DFT results

CH₃C(N)CH₂O* → CH₃C(CH₂)N* + O* on Cu(111) by rev-vdW-DF2 (remark: this method missed its lab check) → E_a from the adsorbed reactant 1.14 eV
Au(111) with adsorbed HCl and no other surface species or termination layer, undissociated, 0.86 molecules/nm² by r²SCAN+rVV10 (remark: the real surface's reconstruction is left out) → slab deformation energy 0.00 eV, energy cost of distorting the adsorbate from its free geometry to its adsorbed geometry 0.01 eV, adsorbate-slab interaction energy, excluding deformation energies -0.27 eV, dispersion component of the adsorption energy from the nonlocal correlation functional -0.14 eV, ΔE_ZPE on adsorption 0.01 eV, highest adsorbate harmonic frequency 2693 cm-1
non-crystalline InGaZnO₄, O atom (bonded to 1 In and 2 Ga; 2.89 Å from the defect) at interstitial H (charge -1; as a hydroxyl; nearest metals Ga at 2.5 Å, Ga at 2.7 Å, In at 2.8 Å, Ga at 3.2 Å and Zn at 3.2 Å) by r²SCAN (remark: such values missed their lab check; a learned potential made the glass; it may ionize in a larger cell; metals trap two of the electrons, and in HSE06 such forms are almost never as stable as charge +1; includes a lasting rearrangement of the glass) → ¹⁷O NMR quadrupolar coupling parameter C_Q 6.01 MHz, quadrupolar asymmetry parameter η_Q 0.22
Hf in place of one Si atom in the top plane of the Si-terminated Mo3Si(110) surface by r²SCAN+rVV10 on rescaled rev-vdW-DF2 geometries (remark: the same calculation in rev-vdW-DF2 missed its lab check on pure metals) → formation energy of substitutional Hf on the Si site (referenced to the elemental solids) 1.71 eV, solute segregation energy (zero at the corresponding site 3.2 Å deep, negative where this site is more stable) -0.23 eV
an isolated pair of neutral Mn and Mo atoms, lowest electronic state found, classical scattering by the repulsive part of the potential, by centre-of-mass energy by scalar-relativistic CCSD(T) (remark: not checked against measurements; less sure, as one determinant describes the pair poorly) → momentum-transfer cross section at 100 eV 3.51 Å², momentum-transfer cross section at 300 eV 2.31 Å², momentum-transfer cross section at 1000 eV 1.35 Å², momentum-transfer cross section at 3000 eV 0.705 Å²
unsupported (110) nanosheet comprising 3 cationic layers of orthorhombic Pca21-HfO₂, bulk polarization along c, pristine surfaces by HSE06 on r²SCAN+rVV10 geometries (remark: not checked against measurements) → bulk energy of the parent phase with respect to monoclinic P21/c bulk 72.4 meV per cation
α-quartz silicon(IV) oxide, germanium-fluorine pair (Ge_Si–Fᵢ), charge 0, spin 1/2, about C1 symmetry, nucleus: Si with 4 O at 1.60 to 1.63 Å, 2.93 Å from the atom with the most spin by DD-PBE0 on HSE06 geometries (remark: HSE06, which gave the structure, may spread the hole too far; the isotropic part lacks core polarization) → isotropic hyperfine constant a(²⁹Si) 0.86 MHz, b(²⁹Si) (A∥ = a + 2b) -0.59 MHz
decomposition step of surface-bound cyclic C(CC)CHCHCHCHCH to cyclic C(CC)CCHCHCHCH plus adsorbed H on Mo(111) by harmonic transition-state theory on optB88-vdW//rev-vdW-DF2 (remark: the same calculation in rev-vdW-DF2 missed its lab check on barriers; a lower minimum than the products' lies just after the saddle) → 300 °C reverse rate constant per site at unit coverages, log10(k/s⁻¹) 4.6
gaseous Sn(NMe2)4⁺, doublet, cation of: tetrakis(dimethylamido)tin (TDMASn) by ωB97X-D3(BJ) → center-to-ligand d_min(Sn–N) 1.969 angstrom, maximum centre-to-ligand Sn–N distance 2.208 angstrom, N-Sn-N bond angle (min.) 95 deg, ∠(N–Sn–N)_max 122 deg
bond-breaking step that turns adsorbed IrF₅ into adsorbed IrF₄ plus fluorine adatom on Al/Ir-terminated IrAl(110) by harmonic transition-state theory on optB88-vdW//rev-vdW-DF2 (remark: the same calculation in rev-vdW-DF2 missed its lab check on barriers) → log10 of the forward rate constant in s⁻¹ at 200 °C 9.8, log10 of the forward rate constant in s⁻¹ at 300 °C 10.4, log10 of the forward rate constant in s⁻¹ at 400 °C 10.8, 300 °C reverse rate constant per site at unit coverages, log10(k/s⁻¹) -1.2
amorphous Si₄₀C₄₄H₆₀ (SiC:H, [H] = 42 at.%), reaction Si-Si + H2O → Si-OH + H-Si of one molecule with one Si-Si bond, attack on Si bonded to 3 C and 1 Si at one representative 2.41 Å bond, displacing Si bonded to 3 C and 1 Si at 100°, 104° and 118° to the breaking bond by PBE0-D3(BJ) on r²SCAN+rVV10 geometries (remark: the glass is a bond-switching model) → calculated HOMO–LUMO gap at Γ of the initial molecule-free cell 4.57 eV, calculated Γ-point electronic gap of the cell in the initial state (molecule in place, not yet reacted) 4.55 eV, calculated Γ-point electronic gap of the cell in the reaction's final state 4.65 eV
Ir(111), with a quarter layer of O in fcc hollows (2×2), C atom (bonded to 2 F and C, and to O of the surface) of intact adsorbed hexafluorobutadiene, coverage 0.98 per nm² by PBEsol ΔSCF on r²SCAN+rVV10 geometries (remark: not checked against measurements; at best metastable, as a reacted form is lower; a bond of the surface opens) → C 1s core-level shift relative to C bonded to 2 F and one C in gas-phase C₄F₆ after adding the work function of the adsorbate-free surface -0.99 eV
gaseous Hf(NMe2)(OH)3, name: (dimethylamido)trihydroxohafnium by B2GP-PLYP-D3(BJ)//ωB97X-D3(BJ) (remark: not checked against measurements) → ionization energy without geometry relaxation 8.01 eV, IP_ad 7.44 eV
orthorhombic Rh₂Si (Pnma) by r²SCAN+rVV10//rev-vdW-DF2 → enthalpy of formation at 298 K (harmonic approximation) -0.754 eV per atom
the reaction PH3* → PH2* + H* on Mo/N-terminated β-Mo2N(001) by harmonic transition-state theory on rev-vdW-DF2 (remark: this method missed its lab check on barriers; the saddle is mainly another motion than the bond's breaking) → log10 of the forward rate constant in s⁻¹ at 200 °C 10.8, log10 of the forward rate constant in s⁻¹ at 300 °C 11.0, log10 of the forward rate constant in s⁻¹ at 400 °C 11.1, 300 °C reverse rate constant per site at unit coverages, log10(k/s⁻¹) 2.9, log10 of the fraction of gas-phase collisions with the surface that lead to reaction at 300 °C 0.0
reaction of HF₂⁻ with GeH(GeH₃)₂-H (a germanium cluster model) in water that breaks the Ge–H bond, reactants plus 2 explicit H2O, etchant conc. 1 M, direct non-adduct route by B3LYP-D4/C-PCM (remark: this method missed its lab check; ωB97M-V's barriers for Ge and SiGe are far above those from measured etch rates) → Gibbs free energy increase at 25 °C between the two points that define the ωB97M-V barrier 133.2 kJ/mol
gas-phase dissociative ionization e⁻ + toluene → Ph + CH3⁺ + 2 e⁻ by ωB97M-V//ωB97X-D3(BJ) → thermodynamic energy threshold E_thr at 0 K 14.16 eV
gas-phase dissociative ionization e⁻ + Ni(MeCp)H → Ni(MeCp) + H⁺ + 2 e⁻ by r²SCAN-D4//ωB97X-D3(BJ) (remark: not checked against measurements) → thermodynamic energy threshold E_thr at 0 K 16.81 eV
sinoite (disilicon dinitride oxide), fluorine-vacancy pair (F_O–V_O), charge -1, atom: N with 3 Si at 1.72 to 1.93 Å, 2.6 Å from the defect by r²SCAN → ground-state Bader charge of N -2.26 e, Bader charge difference Δq of N (defective minus pristine crystal) 0.05 e
gas-phase reaction InH2I → InH2 + I by ωB97M(2)//PBE0-D3(BJ) (remark: not checked against measurements) → bond dissociation enthalpy at 298 K 301.4 kJ/mol
cubic Rh (elemental rhodium) (Fm3̄m), hydrogen atoms inserted at random interstitial positions, 12.0 defects per 100 lattice sites by LDA on PBEsol geometries → DOS at E_F 1.2 states/(eV atom)
tetragonal TiAl (titanium monoaluminide) (P4/mmm), glide on (111) with slip vector 1/6[112̄] by r²SCAN (remark: not checked against measurements; a lower, probably false magnetic state was set aside) → unstable stacking fault energy γ_usf with relaxation only normal to the slip plane 361 mJ/m², u_max/u_slip on the γ-line, with relaxation only perpendicular to the slip plane 0.64, generalized stacking fault energy (GSFE) at the end of the slip path, relaxed only normal to the fault plane 210 mJ/m²
CrB-type yttrium monosilicide (Cmcm) by r²SCAN + Boltzmann transport (remark: this method missed its lab check) → a-axis phonon-limited resistivity at 673 K 175 μΩ cm, phonon-limited electrical resistivity along b at 673 K 91.1 μΩ cm, phonon-limited electrical resistivity along c at 673 K 28.5 μΩ cm, orientationally averaged phonon-limited resistivity at 673 K 57.9 μΩ cm
wurtzite GaN with Gd on 4.17% of the cation sites, stress-free, one quasi-random Ga46Gd2N48 cell by r²SCAN+rVV10 → mean in-plane Born effective charge of Ga (plane normal to c) 2.65 e, mean c-axis Born effective charge of Ga 2.77 e, mean in-plane Born effective charge of Gd (plane normal to c) 3.18 e, mean c-axis Born effective charge of Gd 3.44 e, mean in-plane Born effective charge of N (plane normal to c) -2.67 e, mean c-axis Born effective charge of N -2.80 e